DFT results

- crystalline Hf3Mo on amorphous HfO2 with 4.5 O/nm² between them: r²SCAN with HSE06 band edges (remark: a learned potential made the glass; doubtful) ΦBp 4.312 eV
- Yb/GaAs(110): r²SCAN with HSE06 band edges (remark: this method failed a lab check: a barrier's change between two contacts on one III–V crystal; this method failed a lab check: a barrier's change between two nitrides or other such compounds on Si or Ge) ΦBn 0.41 eV, ΦBp 0.82 eV; vs measured: Yb on GaAs: Schottky barrier for electrons = 0.67 eV (film, 1e+16 carriers per cm³, MOCVD-grown GaAs, metal deposited in UHV, I-V)
- hexagonal BN(0001) covered by tetragonal Ni3P(110): r²SCAN+rVV10 (remark: this method failed a lab check: work of separation) ideal work of separation 0.52 J/m2
- rutile-type RuO2(100)/cubic ZrO2(111) interface: r²SCAN+rVV10 with HSE06 band edges (remark: this method failed a lab check: a barrier's change between two metals on one substrate) ΦBn 2.82 eV, ΦBp 2.18 eV
- tetragonal Sr3SiO5(110) covered by orthorhombic Ca2SiO4(010): r²SCAN+rVV10 ideal work of separation 1.58 J/m2, shortest nearest-neighbour distance across the interface 2.21 Å, interface dipole Δ 0.38 eV
- CuZn(110) on BeAl2O4(101) (olivine structure): r²SCAN+rVV10 (remark: this method failed a lab check: a work of adhesion's change between two substrates) ideal work of separation 0.81 J/m2, effective work of adhesion min(W_sep, 2γ_metal) 0.81 J/m2, θc 120 deg
- Ge1−xSnx (x = 0.03125)/Si1−xGex (x = 0.65625), (001) orientation, at the in-plane lattice constant of Ge: HSE06 with spin–orbit coupling band offset CBM(Si0.34375Ge0.65625) − CBM(Ge0.96875Sn0.03125) -0.145 eV, band offset VBM(Ge0.96875Sn0.03125) − VBM(Si0.34375Ge0.65625) 0.269 eV, calculated bandgap of Ge0.96875Sn0.03125 0.614 eV, calculated bandgap of Si0.34375Ge0.65625 0.737 eV
- monolayer MoSe2 stacked on monolayer In2Se3-down: r²SCAN+rVV10 with HSE06 band edges (remark: this method failed a lab check: barrier for holes) band offset VBM(In2Se3-down) − VBM(MoSe2) 0.124 eV
- rhombohedral CaPtF6(11-20) covered by cubic NaBr(100): r²SCAN+rVV10 ideal work of separation 0.39 J/m2, shortest nearest-neighbour distance across the interface 2.18 Å, interface dipole Δ -0.58 eV
- Si1−xGex (x = 0.8125)/Si1−xGex (x = 0.65625), (001) orientation, at the in-plane lattice constant of Si0.25Ge0.75: HSE06 with spin–orbit coupling band offset CBM(Si0.34375Ge0.65625) − CBM(Si0.1875Ge0.8125) -0.168 eV, band offset VBM(Si0.1875Ge0.8125) − VBM(Si0.34375Ge0.65625) 0.121 eV, calculated bandgap of Si0.1875Ge0.8125 0.932 eV, calculated bandgap of Si0.34375Ge0.65625 0.886 eV
- P4/mmm MnIr(110) on F-43m ZnSe(110): r²SCAN+rVV10 shortest nearest-neighbour distance across the interface 2.49 Å, interface dipole Δ 0.42 eV
- PbTiO3/BaxSr1−xGeO3 (x = 0.5), (001) orientation, at the in-plane lattice constant of PbTiO3: a dielectric-dependent hybrid with spin–orbit coupling band offset VBM(PbTiO3) − VBM(Ba0.5Sr0.5GeO3) 0.867 eV, calculated bandgap of PbTiO3 2.467 eV, calculated bandgap of Ba0.5Sr0.5GeO3 1.227 eV